Relaxed structures from a DFT study of N on O's site near the interface of Al2O3 on Al0.25Ga0.75N(0001)

They can include metastable forms and reference structures, such as a clean host or a free molecule. Learned potentials proposed many of the starting structures, and made any amorphous part.

A periodic cell (Al71Ga56H4N76O78, charge +3, net moment 2 μB), relaxed in HSE06:
285
Lattice="11.4785 0 0 -0.4415 11.47 0 -0.3357 -0.4538 23.5157" pbc="T T T"
N 5.6 3.181 0.039
N 3.534 0.887 0.104
N 2.565 3.972 0.094
N 10.991 4.765 0.139
N 7.883 5.486 0.083
N 6.964 8.625 0.087
N 0.849 10.043 0.13
N 0.382 1.662 0.234
N 8.752 2.401 0.228
N 4.736 6.307 0.179
N 6.57 0.17 0.335
N 1.766 7.06 0.296
N 10.074 7.798 0.342
N 3.989 9.317 0.303
N 9.131 10.898 0.292
Ga 7.379 3.728 0.749
Al 5.231 1.467 0.803
Ga 2.187 2.186 0.782
Ga 10.509 2.991 0.814
Ga 4.341 4.482 0.773
Ga 1.258 5.232 0.831
Ga 6.574 6.792 0.751
Ga 2.599 10.595 0.834
Ga 10.966 11.315 0.828
Al 8.322 0.699 0.908
Ga 9.605 5.971 0.85
Al 3.512 7.556 0.881
Ga 0.37 8.298 0.92
Ga 8.696 9.073 0.887
Al 5.723 9.833 0.877
N 5.189 1.399 2.704
N 2.163 2.168 2.725
N 10.527 2.964 2.743
N 7.4 3.727 2.711
N 4.324 4.492 2.72
N 6.534 6.807 2.708
N 8.259 0.672 2.775
N 1.253 5.292 2.769
N 9.623 6 2.785
N 3.407 7.554 2.75
N 0.402 8.291 2.83
N 8.736 9.08 2.801
N 5.681 9.887 2.752
N 2.567 10.664 2.757
N 10.957 11.359 2.758
Al 6.52 0.176 3.361
Al 3.454 0.931 3.367
Ga 0.37 1.686 3.384
Ga 8.739 2.469 3.377
Ga 5.642 3.204 3.353
Ga 2.562 3.977 3.371
Ga 10.96 4.742 3.413
Ga 7.834 5.511 3.372
Ga 4.77 6.285 3.362
Al 1.694 7.032 3.405
Ga 10.067 7.797 3.405
Ga 6.968 8.574 3.417
Ga 3.89 9.356 3.371
Ga 0.813 10.107 3.423
Ga 9.171 10.874 3.41
N 6.515 0.177 5.251
N 3.399 0.901 5.268
N 0.305 1.721 5.329
N 8.77 2.479 5.325
N 5.635 3.222 5.295
N 2.538 3.98 5.31
N 7.8 5.55 5.316
N 4.792 6.316 5.313
N 1.659 7.032 5.292
N 10.025 7.839 5.344
N 3.838 9.383 5.309
N 10.918 4.71 5.359
N 6.984 8.56 5.359
N 0.818 10.125 5.356
N 9.165 10.834 5.353
Ga 8.278 0.681 5.929
Ga 5.172 1.433 5.905
Ga 7.406 3.742 5.929
Ga 4.311 4.514 5.905
Ga 9.591 6.03 5.934
Al 6.522 6.808 5.922
Ga 3.422 7.58 5.926
Ga 0.337 8.324 5.945
Al 8.725 9.084 5.943
Ga 5.629 9.866 5.922
Al 2.546 10.631 5.924
Ga 11.379 -0.083 5.969
Ga 2.09 2.196 5.954
Al 10.49 2.961 5.955
Ga 1.211 5.254 5.963
N 5.144 1.457 7.849
N 4.243 4.508 7.843
N 6.51 6.812 7.809
N 8.728 9.103 7.837
N 2.55 10.614 7.818
N -0.081 -0.044 7.922
N 8.261 0.712 7.882
N 2.038 2.241 7.928
N 10.467 2.917 7.864
N 7.414 3.718 7.881
N 1.217 5.233 7.932
N 9.588 6.026 7.874
N 3.405 7.622 7.88
N 0.32 8.319 7.892
N 5.567 9.876 7.866
Ga 5.603 3.248 8.431
Ga 4.736 6.306 8.419
Ga 6.939 8.62 8.442
Ga 6.478 0.196 8.486
Ga 3.38 0.929 8.483
Al 0.301 1.704 8.518
Al 8.715 2.455 8.455
Al 2.539 3.99 8.475
Ga 10.871 4.732 8.502
Ga 7.818 5.538 8.481
Ga 1.644 7.053 8.504
Ga 10.029 7.803 8.512
Al 3.833 9.383 8.456
Ga 0.792 10.101 8.51
Ga 9.166 10.893 8.487
N 8.717 2.474 10.343
N 4.73 6.291 10.346
N 6.418 0.206 10.444
N 5.565 3.291 10.371
N 2.592 4.014 10.394
N 7.773 5.562 10.444
N 6.905 8.698 10.384
N 3.815 9.419 10.354
N 9.175 10.894 10.435
N 3.345 0.906 10.453
N 0.262 1.711 10.47
N 10.808 4.721 10.477
N 1.631 7.029 10.491
N 10.018 7.781 10.474
N 0.825 10.06 10.474
Ga 7.362 3.735 10.902
Ga 1.157 5.208 10.908
Ga 3.433 7.604 10.927
Ga 8.233 0.687 11.044
Ga 5.102 1.526 10.991
Ga 2.058 2.24 10.977
Al 10.396 2.949 11.002
Al 4.33 4.57 10.966
Ga 6.459 6.883 10.969
Ga 8.704 9.126 10.996
Al 5.557 9.911 10.952
Ga -0.09 -0.152 11.091
Ga 0.301 8.284 11.117
Al 2.523 10.621 11.071
Ga 9.486 6.042 11.198
H 8.208 0.66 12.58
O 5.289 9.867 12.698
O 4.752 2.048 12.819
O 10.34 2.993 12.838
O 7.302 3.467 12.759
O 4.595 4.734 12.757
O 0.933 4.988 12.762
O 6.505 7.366 12.766
O 3.726 7.464 12.751
O 1.888 2.443 12.913
O 8.988 8.997 12.852
O -0.251 10.767 12.897
O 2.57 10.841 12.88
O 8.938 6.21 13.091
O 0.139 7.937 13.063
Al 0.493 3.41 13.554
Al 5.668 3.415 13.612
Al 8.044 7.718 13.597
Al 5.166 8.261 13.626
Al 8.721 2.949 13.742
Al 3.781 5.999 13.736
Al 0.682 6.401 13.793
Al 10.561 9.34 13.8
Al 4.146 10.723 13.767
Al 3.333 2.203 13.895
Al 1.569 -0.225 14.099
O 8.656 1.342 14.53
O 5.513 0.399 14.737
O 2.249 6.131 14.67
O 0.346 0.948 14.781
O 4.17 9.29 14.809
O 4.137 3.48 14.894
O 10.974 5.741 14.856
Al 9.191 5.809 14.871
O 4.893 6.707 14.851
O 6.863 8.492 14.921
O 3.045 0.814 14.955
Al 10.117 0.473 15.092
O 6.672 2.91 15.078
O 8.992 4.04 15.079
O 0.757 9.774 15.091
O 9.503 10.212 15.05
O 9.199 7.682 15.244
Al 7.04 1.06 15.33
O 0.674 3.457 15.3
O 7.39 5.84 15.698
Al 6.199 7.098 15.89
Al 8.08 9.485 15.851
Al 4.495 0.863 16.212
Al 7.456 4.089 16.224
Al 0.496 1.931 16.341
O 7.311 11.025 16.272
Al -0.213 4.762 16.351
Al 2.258 6.257 16.448
Al 3.916 9.019 16.48
O 10.292 1.23 16.645
Al 4.329 3.827 16.629
Al 0.946 9.044 16.646
O 2.445 8.03 16.685
O 6.125 1.264 16.964
O 9.623 5.718 17.013
O 3.584 10.739 17.043
Al 9.509 7.485 17.056
O 0.746 5.952 17.167
O 5.223 7.943 17.175
O 3.854 2.252 17.295
O 5.912 4.357 17.289
O 3.282 5.107 17.31
O 10.847 8.66 17.261
O 1.486 1.048 17.487
O -0.209 3.336 17.517
O 8.139 8.674 17.495
O 8.487 3.567 17.659
Al 7.2 0.249 17.802
Al 9.664 2.283 17.854
Al 2.556 -0.145 17.978
O 1.45 9.744 18.279
O 8.485 1.05 18.612
Al 9.069 5.021 18.595
Al 5.071 7.589 18.922
O 6.101 10.516 18.919
O 9.812 7.232 19.02
Al 10.424 8.934 18.957
Al 3.59 2.289 19.079
Al 5.947 4.582 19.087
O 2.189 3.488 19.218
Al 2.938 5.212 19.227
O 3.802 8.852 19.244
Al 7.532 9.31 19.233
O 3.645 0.427 19.324
Al 0.323 3.31 19.295
O 4.664 5.918 19.303
O 9.269 10.205 19.321
O 10.641 1.944 19.381
O 1.77 6.603 19.437
O 10.666 4.787 19.477
Al 2.009 8.421 19.534
Al 4.427 10.544 19.547
O 7.588 5.065 19.602
Al 9.74 0.492 19.68
O 4.993 3.19 19.659
Al -0.098 6.477 19.685
O 6.581 7.903 19.668
O 0.243 8.478 20.037
O 0.807 0.131 20.315
O 3.1 4.987 21.149
O 7.473 9.569 21.144
N 1.496 -0.276 21.238
O 0.57 3.478 21.18
O 6.765 1.928 21.293
O 3.437 2.138 21.297
O 4.102 10.575 21.33
O 9.329 0.549 21.379
O 2.154 8.683 21.356
Al 5.363 2.892 21.54
O 8.981 3.731 21.494
O 5.854 4.71 21.461
O 10.896 6.238 21.454
O 4.874 7.585 21.515
Al 7.645 5.029 21.582
O 8.07 6.8 21.579
Al 6.716 8.01 21.607
Al 2.26 3.529 21.734
O 10.104 9.104 21.706
Al 3.331 0.412 21.775
Al 10.641 4.416 21.762
Al 4.5 5.826 21.835
Al 0.475 9.254 21.782
Al 8.359 2.036 21.89
Al 9.666 7.375 22.039
Al 3.754 8.899 22
Al 8.797 10.33 21.986
H 0.014 1.223 22.733
H 6.266 -0.265 22.829
H 1.388 6.599 22.794

A periodic cell (Al71Ga56H4N76O78, charge +5), relaxed in HSE06:
285
Lattice="11.4785 0 0 -0.4415 11.47 0 -0.3357 -0.4538 23.5157" pbc="T T T"
N 5.602 3.181 0.039
N 3.529 0.89 0.105
N 2.566 3.972 0.092
N 7.884 5.488 0.089
N 6.959 8.629 0.093
N 0.842 10.05 0.135
N 0.379 1.663 0.245
N 8.752 2.401 0.236
N 10.991 4.763 0.161
N 4.738 6.307 0.186
N 6.568 0.172 0.347
N 1.764 7.063 0.298
N 3.985 9.318 0.305
N 9.127 10.902 0.299
N 10.072 7.803 0.352
Al 5.229 1.468 0.806
Ga 2.186 2.19 0.785
Ga 10.505 2.991 0.833
Ga 7.382 3.73 0.753
Ga 4.342 4.482 0.773
Ga 1.262 5.235 0.836
Ga 6.575 6.794 0.754
Ga 2.595 10.596 0.836
Ga 10.959 11.316 0.838
Al 8.318 0.702 0.919
Ga 9.604 5.976 0.859
Al 3.51 7.557 0.882
Ga 0.37 8.303 0.922
Ga 8.693 9.077 0.894
Al 5.718 9.837 0.883
N 5.189 1.401 2.713
N 2.161 2.171 2.73
N 7.402 3.729 2.723
N 4.325 4.494 2.722
N 6.535 6.811 2.713
N 8.259 0.676 2.792
N 10.523 2.966 2.763
N 1.255 5.295 2.775
N 9.623 6.005 2.794
N 3.407 7.557 2.753
N 0.403 8.295 2.835
N 8.735 9.087 2.813
N 5.68 9.892 2.763
N 2.566 10.667 2.761
N 10.952 11.363 2.772
Al 6.52 0.18 3.369
Al 3.452 0.934 3.365
Ga 0.371 1.689 3.385
Ga 8.738 2.471 3.388
Ga 5.641 3.208 3.35
Ga 2.563 3.98 3.369
Ga 10.963 4.748 3.411
Ga 7.834 5.516 3.37
Ga 4.77 6.288 3.357
Al 1.696 7.036 3.404
Ga 10.07 7.802 3.403
Ga 6.968 8.576 3.415
Ga 3.887 9.358 3.368
Ga 0.814 10.109 3.421
Ga 9.169 10.879 3.42
N 6.521 0.183 5.277
N 3.4 0.904 5.273
N 0.309 1.725 5.337
N 5.635 3.228 5.3
N 2.54 3.985 5.313
N 7.802 5.557 5.322
N 4.793 6.321 5.314
N 1.662 7.038 5.296
N 10.028 7.844 5.349
N 3.838 9.387 5.313
N 8.769 2.48 5.358
N 10.921 4.717 5.363
N 6.986 8.564 5.366
N 0.82 10.129 5.361
N 9.164 10.843 5.383
Ga 8.281 0.686 5.939
Ga 5.165 1.444 5.893
Ga 2.093 2.203 5.947
Al 10.502 2.97 5.948
Ga 7.4 3.757 5.919
Ga 4.309 4.523 5.897
Ga 9.595 6.036 5.925
Al 6.52 6.812 5.917
Ga 3.425 7.582 5.921
Ga 0.339 8.328 5.94
Al 8.726 9.08 5.937
Ga 5.627 9.86 5.907
Al 2.548 10.634 5.921
Ga -0.087 -0.077 5.96
Ga 1.215 5.261 5.956
N 4.245 4.515 7.841
N 6.509 6.822 7.811
N 8.732 9.096 7.844
N 2.554 10.617 7.824
N -0.068 -0.039 7.931
N 5.135 1.468 7.854
N 2.039 2.246 7.932
N 10.482 2.93 7.867
N 7.41 3.737 7.885
N 1.223 5.241 7.933
N 9.593 6.031 7.872
N 3.411 7.625 7.883
N 0.324 8.325 7.897
N 5.565 9.87 7.867
N 8.265 0.719 7.98
Ga 6.423 0.182 8.433
Al 8.734 2.518 8.406
Ga 5.596 3.263 8.419
Ga 4.737 6.308 8.419
Ga 6.939 8.618 8.438
Ga 9.213 10.855 8.445
Ga 3.368 0.933 8.478
Al 0.311 1.713 8.515
Al 2.543 3.997 8.467
Ga 10.886 4.751 8.493
Ga 7.823 5.56 8.47
Ga 1.652 7.059 8.494
Ga 10.041 7.797 8.51
Al 3.83 9.379 8.453
Ga 0.803 10.099 8.509
N 8.729 2.514 10.35
N 5.562 3.298 10.366
N 2.597 4.019 10.389
N 7.784 5.58 10.44
N 4.738 6.29 10.354
N 6.911 8.708 10.385
N 3.826 9.427 10.357
N 6.426 0.213 10.481
Ga 8.241 0.704 10.511
N 3.349 0.906 10.456
N 0.266 1.716 10.48
N 10.816 4.733 10.474
N 1.641 7.04 10.486
N 10.022 7.789 10.478
N 0.822 10.068 10.484
N 9.181 10.898 10.48
Ga 7.34 3.776 10.876
Ga 1.17 5.222 10.894
Ga 3.441 7.607 10.924
Ga 5.088 1.545 10.985
Ga 2.068 2.252 10.976
Al 10.428 2.974 11.004
Al 4.324 4.574 10.975
Ga 6.462 6.888 10.97
Ga 8.701 9.103 11.01
Al 5.56 9.894 10.967
Ga -0.061 -0.137 11.112
Ga 0.309 8.283 11.113
Al 2.527 10.618 11.065
Ga 9.499 6.047 11.204
O 7.292 3.465 12.729
O 0.956 5.004 12.746
O 3.749 7.479 12.746
O 5.317 9.879 12.715
O 4.779 2.02 12.815
O 10.343 3.012 12.841
O 4.577 4.702 12.785
O 6.525 7.368 12.765
O 1.914 2.461 12.911
O 8.98 9.004 12.865
O -0.293 10.778 12.929
O 2.56 10.811 12.878
O 8.947 6.184 13.102
O 0.146 7.932 13.056
H 8.533 0.539 13.33
Al 0.523 3.444 13.547
Al 5.678 3.383 13.619
Al 8.059 7.699 13.61
Al 5.192 8.255 13.642
Al 8.71 3.051 13.714
Al 3.794 6.018 13.726
Al 0.709 6.406 13.791
Al 10.578 9.296 13.823
Al 4.127 10.688 13.772
Al 3.354 2.173 13.89
Al 1.59 -0.262 14.108
O 8.685 1.125 14.083
O 5.471 0.384 14.736
O 2.273 6.127 14.667
O 0.408 0.943 14.778
O 11 5.728 14.838
O 4.919 6.7 14.837
O 4.179 9.272 14.82
O 3.032 0.788 14.942
O 4.273 3.351 14.939
Al 9.223 5.81 14.902
O 6.869 8.492 14.928
Al 10.233 0.424 15.019
O 6.888 2.8 15.026
O 9.046 4.02 15.097
O 0.725 9.738 15.086
O 9.495 10.203 15.054
O 9.216 7.683 15.227
O 0.721 3.471 15.284
Al 6.942 1.019 15.381
O 7.393 5.811 15.682
Al 6.207 7.084 15.9
Al 8.063 9.5 15.86
Al 4.425 0.853 16.227
O 7.329 11.097 16.229
Al 0.485 1.968 16.315
Al 7.496 4.076 16.257
Al -0.187 4.768 16.349
O 10.133 1.434 16.4
Al 2.275 6.255 16.45
Al 3.912 9.008 16.497
Al 4.32 3.776 16.678
O 2.441 8.029 16.686
Al 0.936 9.031 16.666
O 6.069 1.251 16.976
O 9.627 5.728 16.971
O 3.541 10.729 17.028
Al 9.505 7.495 17.052
O 0.754 5.972 17.151
O 5.225 7.927 17.174
O 3.782 2.211 17.337
O 5.93 4.286 17.276
O 3.287 5.082 17.297
O 10.828 8.671 17.272
O 1.367 0.952 17.44
O -0.18 3.326 17.498
O 8.123 8.689 17.479
O 8.508 3.599 17.686
Al 7.19 0.27 17.817
Al 9.67 2.304 17.832
Al 2.521 -0.148 17.977
O 1.429 9.736 18.304
O 8.526 1.032 18.563
Al 9.09 5.082 18.607
Al 5.074 7.577 18.929
O 6.094 10.523 18.901
O 9.786 7.194 18.998
Al 10.405 8.906 18.978
Al 5.965 4.566 19.092
Al 3.582 2.269 19.157
O 2.187 3.483 19.227
Al 2.95 5.199 19.239
O 3.802 8.844 19.223
O 3.616 0.397 19.326
O 10.66 1.925 19.33
Al 0.33 3.309 19.301
O 4.678 5.898 19.277
Al 7.522 9.323 19.252
O 9.261 10.194 19.315
O 10.693 4.792 19.441
O 1.786 6.589 19.439
Al 2.007 8.407 19.535
O 7.594 5.082 19.598
Al 4.418 10.53 19.555
Al 9.762 0.483 19.677
O 5.008 3.175 19.657
Al -0.087 6.472 19.703
O 6.582 7.91 19.668
O 0.228 8.418 20.035
O 0.85 0.315 20.448
O 3.112 4.975 21.149
O 7.456 9.585 21.148
N 1.502 -0.361 21.209
O 0.558 3.475 21.184
O 6.779 1.925 21.286
O 3.425 2.123 21.268
O 2.151 8.737 21.335
O 4.127 10.571 21.333
O 9.34 0.555 21.371
Al 5.383 2.891 21.548
O 8.986 3.733 21.495
O 5.861 4.708 21.457
O 10.875 6.22 21.458
O 4.865 7.579 21.506
Al 7.65 5.036 21.586
O 8.065 6.809 21.584
Al 6.711 8.015 21.615
Al 2.255 3.524 21.733
O 10.088 9.103 21.694
Al 3.325 0.392 21.772
Al 10.64 4.409 21.796
Al 4.505 5.82 21.847
Al 0.454 9.285 21.78
Al 8.366 2.038 21.897
Al 3.754 8.901 22.003
Al 8.787 10.336 21.992
Al 9.662 7.374 22.051
H -0.015 1.245 22.746
H 6.266 -0.265 22.84
H 1.382 6.601 22.797
